Within HSE06, the Te-Bi pair (Te_Si–Bi_Si) in Si-I (N↑ − N↓ equivalent to 0 μB at q = +3 and 1 μB at q = +2) (remark: one charge is never the lowest (negative U); the pair isn't bound at some charges; such values missed their lab check) is found to have a relaxation energy in charge state +3, from the equilibrium geometry of charge state +2 of 0.21 eV, a Huang–Rhys factor S for relaxation in charge state +3 from the geometry of charge state +2 of 18, an energy of the effective phonon mode at charge +3, 1D configuration coordinate for the +3/+2 transition of 12 meV, a relaxation energy in charge state +2, from the equilibrium geometry of charge state +3 of 0.12 eV, a Huang–Rhys factor S for relaxation in charge state +2 from the geometry of charge state +3 of 14 and an energy of the effective phonon mode at charge +2, 1D configuration coordinate for the +3/+2 transition of 9 meV.

Within HSE06, the Zr-La pair (Zr_Hf–La_Hf) in monoclinic HfO2 in #14 (N↑ − N↓ equivalent to 2 μB at q = +1 and 1 μB at q = 0) (remark: from an extrapolated curve; such values missed their lab check) is found to have a relaxation energy in charge state +1, from the equilibrium geometry of charge state 0 of 1.13 eV and a Huang–Rhys factor S for relaxation in charge state +1 from the geometry of charge state 0 of 29.

Within DD-r²SCAN, a Mo interstitial defect (Mo_i) in α-Al2O3 (N↑ − N↓ equivalent to 2 μB at q = +2 and 1 μB at q = +1) (remark: such values missed their lab check) is found to have a relaxation energy in charge state +2, from the equilibrium geometry of charge state +1 of 1.17 eV, a Huang–Rhys factor S for relaxation in charge state +2 from the geometry of charge state +1 of 13, an energy of the effective phonon mode at charge +2, 1D configuration coordinate for the +2/+1 transition of 81 meV, a relaxation energy in charge state +1, from the equilibrium geometry of charge state +2 of 1.17 eV, a Huang–Rhys factor S for relaxation in charge state +1 from the geometry of charge state +2 of 13 and an energy of the effective phonon mode at charge +1, 1D configuration coordinate for the +2/+1 transition of 81 meV.

K on Al's site in wurtzite AlN in P63mc (net spin 0 μB at charge 0 and 1 μB at charge -1) was studied in r²SCAN (remark: the spin is unsure; may be a broken-symmetry spin state; such values missed their lab check), where its relaxation energy in charge state 0, from the equilibrium geometry of charge state -1 equals 0.52 eV, its Huang–Rhys factor S for relaxation in charge state 0 from the geometry of charge state -1 equals 11, its energy of the effective phonon mode at charge 0, 1D configuration coordinate for the 0/-1 transition equals 36 meV, its relaxation energy in charge state -1, from the equilibrium geometry of charge state 0 equals 0.56 eV, its Huang–Rhys factor S for relaxation in charge state -1 from the geometry of charge state 0 equals 11 and its energy of the effective phonon mode at charge -1, 1D configuration coordinate for the 0/-1 transition equals 38 meV.

Within HISS, the vacancy-Ca pair (V_Ga–Ca_Ga) in wurtzite GaN in #186 (N↑ − N↓ equivalent to 0 μB at q = 0 and 1 μB at q = -1) (remark: a lower electronic state was found; such values missed their lab check) is found to have a relaxation energy in charge state 0, from the equilibrium geometry of charge state -1 of 1.11 eV, a Huang–Rhys factor S for relaxation in charge state 0 from the geometry of charge state -1 of 24, an energy of the effective phonon mode at charge 0, 1D configuration coordinate for the 0/-1 transition of 43 meV, a relaxation energy in charge state -1, from the equilibrium geometry of charge state 0 of 1.11 eV, a Huang–Rhys factor S for relaxation in charge state -1 from the geometry of charge state 0 of 25 and an energy of the effective phonon mode at charge -1, 1D configuration coordinate for the 0/-1 transition of 40 meV.

The P-C pair (P_Si–C_Si) in 4H-SiC in #186 (kk configuration on Si sites, total magnetic moment 1 μ_B for q = 0 and 0 μ_B for q = -1) was studied in HISS (remark: one charge is never the lowest (negative U); such values missed their lab check), where its relaxation energy in charge state 0, from the equilibrium geometry of charge state -1 equals 0.95 eV, its Huang–Rhys factor S for relaxation in charge state 0 from the geometry of charge state -1 equals 14, its energy of the effective phonon mode at charge 0, 1D configuration coordinate for the 0/-1 transition equals 63 meV, its relaxation energy in charge state -1, from the equilibrium geometry of charge state 0 equals 0.64 eV, its Huang–Rhys factor S for relaxation in charge state -1 from the geometry of charge state 0 equals 9.3 and its energy of the effective phonon mode at charge -1, 1D configuration coordinate for the 0/-1 transition equals 64 meV.

Within HISS, a vacancy of Ga next to interstitial H in beta-Ga2O3 in C2/m (on the Ga site with 4 O neighbours at a mean 1.84 Å, net spin 2 μB at charge +2 and 1 μB at charge +1) (remark: the same atoms are lower as another defect; such values missed their lab check) is found to have a relaxation energy in charge state +2, from the equilibrium geometry of charge state +1 of 1.70 eV and a relaxation energy in charge state +1, from the equilibrium geometry of charge state +2 of 2.85 eV.

Within r²SCAN, N at the O position (N_O) in HfZrO4 in #7 (O site, CN = 2 Hf + 2 Zr, ⟨d⟩ = 2.19 Å, M = 1 μB (q = +6) and 0 μB (q = +5)) (remark: it has rearranged away from the named sites; one charge is never the lowest (negative U); an unsure charge correction; one charge would lose its carrier to a band; a lower structure may be missing; such values missed their lab check) is found to have a relaxation energy in charge state +6, from the equilibrium geometry of charge state +5 of 0.41 eV, a Huang–Rhys factor S for relaxation in charge state +6 from the geometry of charge state +5 of 9.5, an energy of the effective phonon mode at charge +6, 1D configuration coordinate for the +6/+5 transition of 21 meV, a relaxation energy in charge state +5, from the equilibrium geometry of charge state +6 of 0.99 eV, a Huang–Rhys factor S for relaxation in charge state +5 from the geometry of charge state +6 of 28 and an energy of the effective phonon mode at charge +5, 1D configuration coordinate for the +6/+5 transition of 28 meV.

Co at the Zn position (Co_Zn) in wurtzite ZnO (N↑ − N↓ equivalent to 4 μB at q = +1 and 3 μB at q = 0) was studied in HSE06 (remark: such values missed their lab check), where its relaxation energy in charge state +1, from the equilibrium geometry of charge state 0 equals 0.87 eV, its Huang–Rhys factor S for relaxation in charge state +1 from the geometry of charge state 0 equals 14, its energy of the effective phonon mode at charge +1, 1D configuration coordinate for the +1/0 transition equals 59 meV, its relaxation energy in charge state 0, from the equilibrium geometry of charge state +1 equals 0.88 eV, its Huang–Rhys factor S for relaxation in charge state 0 from the geometry of charge state +1 equals 15 and its energy of the effective phonon mode at charge 0, 1D configuration coordinate for the +1/0 transition equals 56 meV.

Se on O's site in monoclinic ZrO2 in P21/c (on the O site with 3 Zr neighbours at a mean 2.09 Å, net spin 0 μB at charge +8 and 1 μB at charge +7) was studied in r²SCAN (remark: it has rearranged away from the named sites; one charge is never the lowest (negative U); an unsure charge correction; from an extrapolated curve; such values missed their lab check), where its relaxation energy in charge state +8, from the equilibrium geometry of charge state +7 equals 1.63 eV and its Huang–Rhys factor S for relaxation in charge state +8 from the geometry of charge state +7 equals 44.